Within rigid-ion Morse (force field), tetragonal SnTiSr2O6 [I4/m] (under uniaxial strain of +1% in the [001] direction) (remark: doubtful) is found to have a total energy per atom referenced to zero strain of 0.759 meV atom⁻¹ and a σ (uniaxial, tension positive) of 1.851 GPa. Within GFN1-xTB (tight binding), rutile TiO2 [P42/mnm] (+1.5% biaxial strain in the (100) plane, other dimensions held) is found to have a total energy per atom referenced to zero strain of 4.533 meV atom⁻¹ and an average in-plane stress (tensile positive) of 5.094 GPa. Within SevenNet-0 (machine-learned potential), Fe4CoNi3 [I4/mmm] (+3% uniaxial strain along [001], other dimensions held) is found to have a total energy per atom referenced to zero strain of 6.282 meV atom⁻¹ and a σ (uniaxial, tension positive) of 5.963 GPa. Within PBE+rVV10L, 2H-WTe2 [P63/mmc] (-4.5% biaxial strain in the (0001) plane) is found to have a total energy per atom referenced to zero strain of 54.63 meV atom⁻¹ and an average in-plane stress (tensile positive) of -8.239 GPa. Within PBE+D3(BJ), rhombohedral aluminum(III) oxide [R-3] (under uniaxial strain of -1% in the [0001] direction) is found to have a total energy per atom referenced to zero strain of 0.903 meV atom⁻¹ and a σ (uniaxial, tension positive) of -3.291 GPa. Within PET-OMat-S (machine-learned potential), orthorhombic CoCs2Se2 [Ibam] ((100) biaxial strain, ε = -0.8%) (remark: not the ground state) is found to have a total energy per atom referenced to zero strain of 0.471 meV atom⁻¹ and an average in-plane stress (tensile positive) of -0.269 GPa. monoclinic SnSi3CGe3 [Cm] ((100) biaxial strain, ε = +1%) was studied in DFT-PBEsol, where its total energy per atom referenced to zero strain equals 2.416 meV atom⁻¹ and its average in-plane stress (tensile positive) equals 2.013 GPa. tetragonal ordered Ba0.5Sr0.5HfO3 [P4/mmm] ((001) biaxial strain, ε = -0.8%) was studied in DFT-PBE, where its total energy per atom referenced to zero strain equals 2.357 meV atom⁻¹ and its average in-plane stress (tensile positive) equals -3.103 GPa. monoclinic Ga3AlIn4N7P [Pm] ((001) biaxial strain, ε = +1.5%) was studied in DFT-PBE, where its total energy per atom referenced to zero strain equals 4.289 meV atom⁻¹ and its average in-plane stress (tensile positive) equals 3.192 GPa. Within PET-OMat-S (machine-learned potential), bcc elemental iron ((111) biaxial strain, ε = +3%) is found to have a total energy per atom referenced to zero strain of 18.11 meV atom⁻¹ and an average in-plane stress (tensile positive) of 8.352 GPa. monoclinic GeSi2O6 [C2] ((100) biaxial strain, ε = -2.25%) was studied in DFT-PBE, where its total energy per atom referenced to zero strain equals 4.095 meV atom⁻¹ and its average in-plane stress (tensile positive) equals -1.970 GPa. Within SevenNet-0+D3(BJ) (machine-learned potential), MoSSe [P-6m2] (+5.4% shear strain between [1-100] and [11-20]) is found to have a total energy per atom referenced to zero strain of 6.607 meV atom⁻¹ and a shear stress τ of 2.119 GPa. Within DFT-PBEsol, BiSb [R3m] (+4.5% biaxial strain in the (11-20) plane) is found to have a total energy per atom referenced to zero strain of 27.73 meV atom⁻¹ and an average in-plane stress (tensile positive) of 2.839 GPa. orthorhombic MoW2 [Fmmm] (+3% uniaxial deformation along [100], cell otherwise fixed) was studied in PET-OMat-S (machine-learned potential), where its total energy per atom referenced to zero strain equals 20.10 meV atom⁻¹ and its σ (uniaxial, tension positive) equals 12.94 GPa. Within DFT-PBE, tetragonal Sn2HfBa3O9 [P4/mmm] ((001) biaxial strain, ε = -1%) is found to have a total energy per atom referenced to zero strain of 3.086 meV atom⁻¹ and an average in-plane stress (tensile positive) of -3.197 GPa. Within MACE-MPA-0 (machine-learned potential), CsCl-type ZrCu (under uniaxial strain of +0.8% in the [110] direction) is found to have a total energy per atom referenced to zero strain of 0.284 meV atom⁻¹ and a σ (uniaxial, tension positive) of 0.652 GPa. orthorhombic calcium diiodide [Pnnm] (+1.6% uniaxial deformation along [010], cell otherwise fixed) was studied in DFT (LDA), where its total energy per atom referenced to zero strain equals 0.977 meV atom⁻¹ and its σ (uniaxial, tension positive) equals 0.541 GPa. Within PBE+D3(BJ), zinc-blende AlP [F-43m] (-2.4% biaxial strain in the (110) plane) is found to have a total energy per atom referenced to zero strain of 13.13 meV atom⁻¹ and an average in-plane stress (tensile positive) of -4.363 GPa. Within CHGNet 0.3.0 (machine-learned potential), GaB2P3 [Cmc21] (-1.2% biaxial strain in the (100) plane) is found to have a total energy per atom referenced to zero strain of 2.011 meV atom⁻¹ and an average in-plane stress (tensile positive) of -2.039 GPa. Within SevenNet-0 (machine-learned potential), orthorhombic carborundum [Pmm2] ((100) biaxial strain, ε = +3%) (remark: doubtful: it relaxed to a cell whose proportions differ from the given one's by over 8%) is found to have a total energy per atom referenced to zero strain of 16.83 meV atom⁻¹ and an average in-plane stress (tensile positive) of 8.280 GPa. WMo3S5Se3 [Cm] (+1.5% biaxial strain in the (100) plane, other dimensions held) was studied in PBE+D3(BJ), where its total energy per atom referenced to zero strain equals 6.577 meV atom⁻¹ and its average in-plane stress (tensile positive) equals 3.742 GPa. Within DFT (LDA), monoclinic Ga2ScPO7 [Cm] (under uniaxial strain of -0.75% in the [010] direction) is found to have a total energy per atom referenced to zero strain of 0.284 meV atom⁻¹ and a σ (uniaxial, tension positive) of -0.794 GPa. Within DFT-PBEsol, monoclinic K6Si2O7 [P21/c] (+2.4% uniaxial deformation along [010], cell otherwise fixed) is found to have a total energy per atom referenced to zero strain of 2.423 meV atom⁻¹ and a σ (uniaxial, tension positive) of 1.865 GPa. cubic cesium silicofluoride [Fm-3m] (under uniaxial strain of +1% in the [111] direction) was studied in r²SCAN+D3(BJ), where its total energy per atom referenced to zero strain equals 0.126 meV atom⁻¹ and its σ (uniaxial, tension positive) equals 0.202 GPa.